Computed values

Pu4O4I3Cl (I4mm) | PBEsol | enthalpy of formation -2.60 eV atom⁻¹
Y2Pt4Al3Ge (P-4m2), neutral Al_Pt center (site 2 of 3), periodic cell with 30 atoms | vdW-DF-cx | N(E) within ~0.4 eV of E_F 0.452 states/eV per atom
HfTe3 (P21/m), Zr substituting for Hf, 1 in 8 | r²SCAN+D3(BJ) | lattice parameter along the a axis 5.882 Å | b 3.915 Å | lattice constant c 10.19 Å | mean distance between the dopant and its 8 nearest neighbours 3.009 Å | relative variation of the volume per atom 0.125 %
Rb2CaBr4 (C2/m), S substituting for Br (next to 2 Ca), 1 in 20 | HSE06 | theoretical largest eigenvalue gap in the neighborhood of the Fermi level 2.808 eV | theoretical E_LUMO − E_HOMO 2.329 eV | total spin magnetic moment of the cell 1 Bohr magnetons